1. Ga2SbAs (space group I-42d), Cr on Ga's site, in the growth that favours it most: r²SCAN+rVV10 with HSE06 band edges formation energy for EF in the middle of the band gap 1.30 eV
2. Ti2In0.5Ga0.5N (space group P63/mmc, no. 194), random alloy: r2SCAN ΔH_mix 10.7 meV atom⁻¹, solid-solution interaction parameter W 0.171 eV per shared site, D_calc 6.17 g cm⁻³, excess volume relative to Vegard's law 0.1 %
3. Ca4LaO(BO3)3 (space group Cm, no. 8), O_i, in the growth that favours it most: r²SCAN with HSE06 band edges formation energy E_f of the defect with charge +1 for a Fermi level at the top of the valence band 1.26 eV, formation energy E_f of the defect with charge 0 for a Fermi level at the top of the valence band 1.90 eV, formation energy E_f of the defect with charge -1 for a Fermi level at the top of the valence band 4.76 eV, formation energy E_f of the defect with charge -2 for a Fermi level at the top of the valence band 6.62 eV
4. tetragonal In2S3, V_In, site 8e at 0 0.25 0.2: HSE06 transition level (3+/+) above Ev 0.92 eV, transition level (3+/+) below Ec 0.95 eV, transition level (+/3−) above Ev 1.24 eV, transition level (+/3−) below Ec 0.63 eV